{"formula": "iridium", "sg": "Fm-3m", "case": "vacancy-mediated Si diffusion, on Ir's site, paired with a vacancy of Ir", "xc": "r2SCAN", "remark": "this method missed its lab check on differences between solutes", "activation energy for diffusion including vacancy formation, thermal equilibrium vacancies [eV]": 3.20, "E_a for diffusion at constant c_v [eV]": 1.55}
{"formula": "nickel monosilicide", "sg": "Pnma", "case": "vacancy-mediated Al diffusion, on Si's site, paired with a vacancy of Si, axes b < a < c, rich limits set by the pure elements or spontaneous vacancies, ignoring other compounds", "xc": "optB86b-vdW on r2SCAN geometries", "remark": "the same calculation in r2SCAN missed its lab check; an upper bound; diffusion in real samples may be far faster", "diffusion activation energy at the equilibrium vacancy concentration under Ni-rich conditions [eV]": 2.24, "diffusion activation energy at the equilibrium vacancy concentration under Si-rich conditions [eV]": 3.22}
{"formula": "tantalum(IV) carbide", "sg": "Fm-3m", "case": "vacancy-mediated Ag diffusion, on C's site, paired with a vacancy of C, rich limits set by the pure elements or spontaneous vacancies, ignoring other compounds", "xc": "RPBE on r2SCAN geometries", "remark": "the same calculation in r2SCAN missed its lab check; diffusion in real samples may be far faster", "diffusion activation energy at the equilibrium vacancy concentration under Ta-rich conditions [eV]": 2.96, "diffusion activation energy at the equilibrium vacancy concentration under C-rich conditions [eV]": 3.37}
{"formula": "NiAl", "sg": "Pm-3m", "case": "Pt migration by the vacancy mechanism, on Al's site, paired with a vacancy of Al, rich limits set by the pure elements or spontaneous vacancies, ignoring other compounds", "xc": "PBEsol on r2SCAN geometries", "remark": "the same calculation in r2SCAN missed its lab check; an upper bound; diffusion in real samples may be far faster", "diffusion activation energy at the equilibrium vacancy concentration under Ni-rich conditions [eV]": 2.84, "diffusion activation energy at the equilibrium vacancy concentration under Al-rich conditions [eV]": 3.95}
{"formula": "columbium carbide", "sg": "Fm-3m", "case": "vacancy-mediated Cu diffusion, on Nb's site, paired with a vacancy of Nb, rich limits set by the pure elements or spontaneous vacancies, ignoring other compounds", "xc": "optB86b-vdW on r2SCAN geometries", "remark": "the same calculation in r2SCAN missed its lab check; diffusion in real samples may be far faster", "diffusion activation energy at the equilibrium vacancy concentration under Nb-rich conditions [eV]": 7.46, "diffusion activation energy at the equilibrium vacancy concentration under C-rich conditions [eV]": 7.34}
{"formula": "hafnium(III) nitride", "sg": "Fm-3m", "case": "vacancy-mediated Ta diffusion, on Hf's site, paired with a vacancy of Hf, rich limits set by the pure elements or spontaneous vacancies, ignoring other compounds", "xc": "optB86b-vdW on r2SCAN geometries", "remark": "the same calculation in r2SCAN missed its lab check; diffusion in real samples may be far faster", "diffusion activation energy at the equilibrium vacancy concentration under Hf-rich conditions [eV]": 6.25, "diffusion activation energy at the equilibrium vacancy concentration under N-rich conditions [eV]": 4.59}
{"formula": "copper", "sg": "Fm-3m", "case": "vacancy-mediated Ti diffusion, on Cu's site, paired with a vacancy of Cu", "xc": "PBEsol on r2SCAN geometries", "remark": "the same calculation in r2SCAN missed its lab check on differences between solutes", "activation energy for diffusion including vacancy formation, thermal equilibrium vacancies [eV]": 1.94, "E_a for diffusion at constant c_v [eV]": 0.68}
{"formula": "titanium trialuminide", "sg": "I4/mmm", "case": "Al vacancy migration, self-diffusion, rich limits set by the pure elements or spontaneous vacancies, ignoring other compounds", "xc": "RPBE on r2SCAN geometries", "remark": "the same calculation in r2SCAN missed its lab check; an upper bound; diffusion in real samples may be far faster", "diffusion activation energy at the equilibrium vacancy concentration under Ti-rich conditions [eV]": 2.54, "diffusion activation energy at the equilibrium vacancy concentration under Al-rich conditions [eV]": 3.06}
{"formula": "Ti2AlN", "sg": "P63/mmc", "case": "Ru migration by the vacancy mechanism, on Al's site, paired with a vacancy of Al", "xc": "PBEsol on r2SCAN geometries", "remark": "the same calculation in r2SCAN missed its lab check; diffusion in real samples may be far faster", "equilibrium-vacancy diffusion activation energy with μ_Al set to bulk Al [eV]": 4.00}
{"formula": "tantalum heminitride", "sg": "P-31m", "case": "vacancy-mediated W diffusion, on Ta's site, paired with a vacancy of Ta, rich limits set by the pure elements or spontaneous vacancies, ignoring other compounds", "xc": "optB86b-vdW on r2SCAN geometries", "remark": "the same calculation in r2SCAN missed its lab check; diffusion in real samples may be far faster", "diffusion activation energy at the equilibrium vacancy concentration under Ta-rich conditions [eV]": 6.11, "diffusion activation energy at the equilibrium vacancy concentration under N-rich conditions [eV]": 4.56}
{"formula": "WC", "sg": "P-6m2", "case": "Ru migration by the vacancy mechanism, on W's site, paired with a vacancy of W, rich limits set by the pure elements or spontaneous vacancies, ignoring other compounds", "xc": "r2SCAN", "remark": "this method missed its lab check; diffusion in real samples may be far faster", "diffusion activation energy at the equilibrium vacancy concentration under W-rich conditions [eV]": 10.36, "diffusion activation energy at the equilibrium vacancy concentration under C-rich conditions [eV]": 9.90}
{"formula": "vanadium(III) nitride", "sg": "P-6m2", "case": "vacancy-mediated Cu diffusion, on N's site, paired with a vacancy of N, rich limits set by the pure elements or spontaneous vacancies, ignoring other compounds", "xc": "RPBE on r2SCAN geometries", "remark": "the same calculation in r2SCAN missed its lab check; an upper bound; diffusion in real samples may be far faster", "diffusion activation energy at the equilibrium vacancy concentration under V-rich conditions [eV]": 3.08, "diffusion activation energy at the equilibrium vacancy concentration under N-rich conditions [eV]": 5.02}
{"formula": "tantalum nitride Ta4N3", "sg": "I4/mmm", "case": "Ta vacancy migration, an ordered alloy, self-diffusion, rich limits set by the pure elements or spontaneous vacancies, ignoring other compounds", "xc": "RPBE on r2SCAN geometries", "remark": "the same calculation in r2SCAN missed its lab check; diffusion in real samples may be far faster", "diffusion activation energy at the equilibrium vacancy concentration under Ta-rich conditions [eV]": 3.55, "diffusion activation energy at the equilibrium vacancy concentration under N-rich conditions [eV]": 3.46}
{"formula": "tantalum disilicide", "sg": "P6_222", "case": "vacancy-mediated Mn diffusion, on Ta's site, paired with a vacancy of Ta, rich limits set by the pure elements or spontaneous vacancies, ignoring other compounds", "xc": "RPBE on r2SCAN geometries", "remark": "the same calculation in r2SCAN missed its lab check; an upper bound; a lower path may be missing; diffusion in real samples may be far faster", "diffusion activation energy at the equilibrium vacancy concentration under Ta-rich conditions [eV]": 8.23, "diffusion activation energy at the equilibrium vacancy concentration under Si-rich conditions [eV]": 6.90}
{"formula": "titanium(III) nitride", "sg": "Fm-3m", "case": "vacancy-mediated Cu diffusion, on N's site, paired with a vacancy of N, rich limits set by the pure elements or spontaneous vacancies, ignoring other compounds", "xc": "optB86b-vdW on r2SCAN geometries", "remark": "the same calculation in r2SCAN missed its lab check; diffusion in real samples may be far faster", "diffusion activation energy at the equilibrium vacancy concentration under Ti-rich conditions [eV]": 2.84, "diffusion activation energy at the equilibrium vacancy concentration under N-rich conditions [eV]": 5.36}
{"formula": "molybdenum mononitride", "sg": "Pnma", "case": "Mo vacancy migration, self-diffusion, axes b < c < a, rich limits set by the pure elements or spontaneous vacancies, ignoring other compounds", "xc": "r2SCAN", "remark": "this method missed its lab check; the perfect host can distort, which makes this less sure; a lower path may be missing; diffusion in real samples may be far faster", "diffusion activation energy at the equilibrium vacancy concentration under Mo-rich conditions [eV]": 3.66, "diffusion activation energy at the equilibrium vacancy concentration under N-rich conditions [eV]": 2.63}
{"formula": "ruthenium monoaluminide", "sg": "Pm-3m", "case": "vacancy-mediated Ta diffusion, on Al's site, paired with a vacancy of Al, rich limits set by the pure elements or spontaneous vacancies, ignoring other compounds", "xc": "PBEsol on r2SCAN geometries", "remark": "the same calculation in r2SCAN missed its lab check; the vacancy wasn't relaxed in its final electronic state; diffusion in real samples may be far faster", "diffusion activation energy at the equilibrium vacancy concentration under Ru-rich conditions [eV]": 6.64, "diffusion activation energy at the equilibrium vacancy concentration under Al-rich conditions [eV]": 7.90}
{"formula": "zirconium(III) nitride", "sg": "Fm-3m", "case": "vacancy-mediated Si diffusion, on Zr's site, paired with a vacancy of Zr, rich limits set by the pure elements or spontaneous vacancies, ignoring other compounds", "xc": "optB86b-vdW on r2SCAN geometries", "remark": "the same calculation in r2SCAN missed its lab check; diffusion in real samples may be far faster", "diffusion activation energy at the equilibrium vacancy concentration under Zr-rich conditions [eV]": 6.45, "diffusion activation energy at the equilibrium vacancy concentration under N-rich conditions [eV]": 3.63}
{"formula": "TiC", "sg": "Fm-3m", "case": "W migration by the vacancy mechanism, on Ti's site, paired with a vacancy of Ti, rich limits set by the pure elements or spontaneous vacancies, ignoring other compounds", "xc": "optB86b-vdW on r2SCAN geometries", "remark": "the same calculation in r2SCAN missed its lab check; a lower, disordered structure isn't counted; a lower path may be missing; diffusion in real samples may be far faster", "diffusion activation energy at the equilibrium vacancy concentration under Ti-rich conditions [eV]": 10.59, "diffusion activation energy at the equilibrium vacancy concentration under C-rich conditions [eV]": 9.72}
{"formula": "TaN", "sg": "P-6m2", "case": "Mo migration by the vacancy mechanism, on Ta's site, paired with a vacancy of Ta, rich limits set by the pure elements or spontaneous vacancies, ignoring other compounds", "xc": "PBEsol on r2SCAN geometries", "remark": "the same calculation in r2SCAN missed its lab check; diffusion in real samples may be far faster", "diffusion activation energy at the equilibrium vacancy concentration under Ta-rich conditions [eV]": 7.22, "diffusion activation energy at the equilibrium vacancy concentration under N-rich conditions [eV]": 4.55}
{"formula": "Ru", "sg": "P63/mmc", "case": "Co migration by the vacancy mechanism, on Ru's site, paired with a vacancy of Ru", "xc": "RPBE on r2SCAN geometries", "remark": "the same calculation in r2SCAN missed its lab check on differences between solutes", "activation energy for diffusion including vacancy formation, thermal equilibrium vacancies [eV]": 4.46, "E_a for diffusion at constant c_v [eV]": 1.82}
{"formula": "tungsten hemicarbide", "sg": "P-31m", "case": "vacancy-mediated Ti diffusion, on W's site, paired with a vacancy of W, rich limits set by the pure elements or spontaneous vacancies, ignoring other compounds", "xc": "PBEsol on r2SCAN geometries", "remark": "the same calculation in r2SCAN missed its lab check; diffusion in real samples may be far faster", "diffusion activation energy at the equilibrium vacancy concentration under W-rich conditions [eV]": 4.92, "diffusion activation energy at the equilibrium vacancy concentration under C-rich conditions [eV]": 4.82}
{"formula": "elemental tantalum", "sg": "Im-3m", "case": "Ta vacancy migration, self-diffusion", "xc": "r2SCAN", "activation energy for diffusion including vacancy formation, thermal equilibrium vacancies [eV]": 3.95}
{"formula": "niobium subnitride", "sg": "P-31m", "case": "vacancy-mediated Co diffusion, on Nb's site, paired with a vacancy of Nb, rich limits set by the pure elements or spontaneous vacancies, ignoring other compounds", "xc": "optB86b-vdW on r2SCAN geometries", "remark": "the same calculation in r2SCAN missed its lab check; a lower path may be missing; diffusion in real samples may be far faster", "diffusion activation energy at the equilibrium vacancy concentration under Nb-rich conditions [eV]": 5.35, "diffusion activation energy at the equilibrium vacancy concentration under N-rich conditions [eV]": 3.77}